According to DFT (r2SCAN), a (101̄4) slab of smithsonite (zinc(II) carbonate) has an ionization potential of 7.00 eV.

According to DFT (r2SCAN), chalcopyrite BeSnAs₂ in I4̄2d, No. 122 has a modulus of rigidity (G) of 47 GPa and a Young's modulus E of 114 GPa.

According to DFT (r2SCAN), interstitial B in Mn2FeGe3 in Cmmm has a single-atom boron binding energy in the host of -1.54 eV, a volume change on inserting one B atom of 3.5 Å^3 and a Δμ_tot of the cell upon incorporation of a single B atom of 0.74 μB.

According to DFT (r2SCAN), Bi₈CuAl₇(BO₃)₁₆(011̄) in P1, No. 1 (remark: perhaps lowered by a distortion) has a specific surface energy of 0.89 J/m².

According to DFT (r2SCAN), the (111) surface of L12 MnNi3 in Pm-3m (remark: on (111), O next to Mn, H to Mn and Ni) has a H₂O dissociation barrier relative to the adsorbed molecule at the r2SCAN level of 0.65 eV, an Ea(H₂O(g) dissociative adsorption, r2SCAN) of 0.17 eV and a r2SCAN TS energy for H₂O dissociation relative to the gas-phase molecule and clean surface of 0.17 eV.

At the DFT (r2SCAN) level, a neutral Ga vacancy in Ca₃Ag₂Ga₉ in Pmmn, No. 59 (Ga-rich limit) shows an E_f of 0.57 eV.

According to DFT (r2SCAN), a (112) slab of scheelite-type potassium tetraoxotechnetate(VII) has a specific surface energy of 0.21 J/m².

According to DFT (r2SCAN), TiV₂O₇(100) in Pa3̄, No. 205 has an ionization potential of 8.82 eV.